According to strained cells' levels (r²SCAN, without spin-orbit coupling), Sb₂S₃ (antimony sulfide) [Pnma] has a hole deformation potential Ξh of 3.4 eV. According to strained cells' levels (r²SCAN, without spin-orbit coupling), Al₂GeTe [I-42d] has a hole deformation potential Ξh of 1.7 eV. At the strained cells' levels (r²SCAN, without spin-orbit coupling) level, 1T-zirconium disulfide (temperature: 600, bands: hse06, carriers: holes, doping: 19) shows a hole deformation potential Ξh of 2.4 eV. According to strained cells' levels (r²SCAN, without spin-orbit coupling), CdSbP [C2] has a hole deformation potential Ξh of 1.4 eV. At the strained cells' levels (r²SCAN, without spin-orbit coupling) level, SnNb2O6 [C2/c] shows a hole deformation potential Ξh of 3.8 eV. According to strained cells' levels (r²SCAN, without spin-orbit coupling), ordered ZnTe₀.₅S₀.₅ [I-42d] (temperature: 600, bands: hse06, carriers: holes, doping: 19) has a hole deformation potential Ξh of 2.0 eV. At the strained cells' levels (r²SCAN, without spin-orbit coupling) level, ZnInAsS [R3m] shows a hole deformation potential Ξh of 3.6 eV. According to strained cells' levels (r²SCAN, without spin-orbit coupling), ordered Mg₀.₇₅Zn₀.₂₅Te [I-42m] (temperature: 900, bands: hse06, carriers: holes, doping: 19) has a hole deformation potential Ξh of 1.3 eV. According to strained cells' levels (r²SCAN, without spin-orbit coupling), chalcopyrite copper aluminum ditelluride (temperature: 600, bands: hse06, carriers: holes, doping: 19) has a hole deformation potential Ξh of 1.3 eV. According to strained cells' levels (r²SCAN, without spin-orbit coupling), BaSn₃S₄ (barium tin sulfide) [Pm] has a hole deformation potential Ξh of 2.6 eV. At the strained cells' levels (r²SCAN, without spin-orbit coupling) level, Sr₅Sn₂P₆ (strontium tin phosphide) [Pbam] shows a hole deformation potential Ξh of 3.3 eV. According to strained cells' levels (r²SCAN, without spin-orbit coupling), MgSb₂Te₄ [R-3m] has a hole deformation potential Ξh of 5.4 eV.